Calculations on the (010) surface plane of monoclinic GeLa<sub>6</sub>S<sub>2</sub>Te<sub>3</sub> in C2/m, No. 12 (19.3 Å film) with PBEsol yield a surface formation energy of 0.87 J/m2.
With PBEsol, we obtain for the (100) surface plane of tetragonal AgGa<sub>2</sub>La<sub>2</sub> in P4/mbm, No. 127 (10.6 Å film) a surface formation energy of 1.06 J/m2.
Calculations on the (110) surface plane of zinc-blende cadmium selenide in F-43m, No. 216 (8.6 Å film) with PBEsol yield a surface formation energy of 0.34 J/m2.
Calculations on the (010) surface plane of monoclinic Mg<sub>2</sub>N<sub>3</sub>Ta in C2/m, No. 12 (4.6 Å film) with LDA (remark: doubtful: it includes the strain energy of another functional's geometry) yield a surface formation energy of 3.94 J/m2.
With PBEsol, we obtain for the (101) surface plane of tetragonal Sb<sub>2</sub>Ti<sub>5</sub>Zn in I4/mcm, No. 140 (6.9 Å film) a surface formation energy of 1.77 J/m2.
Calculations on the (11-20) surface plane of trigonal ordered Rb<sub>0.5</sub>K<sub>2.5</sub>As in P3m1, No. 156 (8.7 Å film) with PBEsol yield a surface formation energy of 0.25 J/m2.
With PBEsol, we obtain for the (11-20) surface plane of rhombohedral AuPd<sub>3</sub>Sn<sub>6</sub> in R-3m, No. 166 (4.4 Å film) a surface formation energy of 0.79 J/m2.
With HSEsol, we obtain for the (10-10) surface plane of rhombohedral In<sub>5</sub>Sn in R32, No. 155 (4.9 Å film) (remark: doubtful: it includes the strain energy of another functional's geometry) a surface formation energy of 0.47 J/m2.
With r2SCAN, we obtain for the (010) surface plane of monoclinic Co<sub>3</sub>Ge<sub>3</sub>PdSi in Cm, No. 8 (7.1 Å film) a surface formation energy of 1.42 J/m2.
With MS-PBEl, we obtain for the (11-20) surface of CaPdSeO6 in P312 (10.0 Å film) (remark: doubtful: it includes the strain energy of another functional's geometry) a surface formation energy of 1.21 J/m2.
With PET-OMat-S (machine-learned potential), we obtain for the (010) surface plane of monoclinic SeTe<sub>2</sub>Zn<sub>3</sub> in Cc, No. 9 (18.8 Å film) a surface formation energy of 0.26 J/m2.
Calculations on the (001) surface plane of tetragonal NbNi<sub>2</sub> in I4/mmm, No. 139 (3.9 Å film) with HSEsol (remark: doubtful: it includes the strain energy of another functional's geometry) yield a surface formation energy of 2.90 J/m2.
With PBEsol, we obtain for the (100) surface plane of monoclinic AsAuTe in C2/m, No. 12 (11.8 Å film) a surface formation energy of 0.32 J/m2.
With r2SCAN, we obtain for the (110) surface plane of vacancy-ordered double perovskite rubidium hexabromopalladate (7.3 Å film) a surface formation energy of 0.13 J/m2.
Calculations on the (010) surface plane of monoclinic Ag<sub>2</sub>SeTe<sub>2</sub> in C2/m, No. 12 (8.2 Å film) with r2SCAN (remark: doubtful: it includes the strain energy of another functional's geometry) yield a surface formation energy of 0.40 J/m2.
With PBEsol, we obtain for the (110) surface plane of tetragonal HfInScZn in P4mm, No. 99 (4.5 Å film) a surface formation energy of 1.47 J/m2.